| Compound | Space group | Case | Theory | Remark | no. of unpaired electrons for defect charge +1 | no. of unpaired electrons for defect charge 0 |
|---|---|---|---|---|---|---|
| Rb2Li2SiO4 | P-1 | Mg on Li's site, site 2i at 0.43 0.19 0.44 | r²SCAN with HSE06 band edges | further charges may be stable | 0.00 | 1 |